Calculated properties

Crystal  Space group  Case  Functional  Remark  Surface energy [J/m²]
Bi2Mo3Te3  P2_1/m  (20-1) surface plane  r2SCAN+rVV10  perhaps lowered by a distortion  0.23
RaTiS3  P6_3/mmc  (30-31) surface plane  r2SCAN+rVV10  -  0.56
VO2F  Pnma  (201) surface plane  r2SCAN+rVV10  -  0.28
ReRuOsB6  P-3m1  (01-13) surface plane  r2SCAN  -  3.07
YAlO  P4/nmm  (101) surface  r2SCAN  -  0.73
CuAlGeSiAs4  I-4  (101) surface plane  r2SCAN  may be polar  0.91
HgBi2  P-3m1  (11-20) surface plane  r2SCAN+rVV10  -  0.48
SiSe  Cmc2_1  (021) surface plane  r2SCAN+D4  may be polar  0.18
Nb9Ge2Sb  P-3c1  (10-12) surface plane  r2SCAN  -  2.05
Ti2RuRh  Fm-3m  (111) surface plane  PBEsol  -  2.50
PtHg4  Im-3m  (100) surface  r2SCAN  -  0.80
KBaBi  P6_3/mmc  (10-10) surface plane  r2SCAN+rVV10  -  0.45
Tl2SnSe2  R-3m  (01-18) surface plane  r2SCAN+rVV10  -  0.29
In3SnO6  Ibca  (111) surface plane  r2SCAN  -  0.66
AlBS3  Cc  (010) surface plane  r2SCAN+rVV10  -  0.42
MnRuSn  Pnma  (013) surface plane  r2SCAN  -  1.20
TbPbSn2  P4/mmm  (221) surface plane  r2SCAN+rVV10  -  0.66
Al2SbAs  I-42d  (211) surface plane  r2SCAN+rVV10  -  0.94
KAuH3  P4/mbm  (111) surface plane  r2SCAN+rVV10  -  0.37
BiInSe2  P4/mmm  (100) surface plane  r2SCAN+rVV10  -  0.28
KGaAl2SnP4  P6_3mc  (11-20) surface plane  r2SCAN+rVV10  -  1.02
HfPtZn2  Fm-3m  (110) surface plane  r2SCAN  perhaps lowered by a distortion  1.38
HgSn8  Pmm2  (201) surface  r2SCAN+rVV10  may be polar  0.68
spinel MgIn2O4  Fd-3m  (100) surface plane  r2SCAN  -  1.24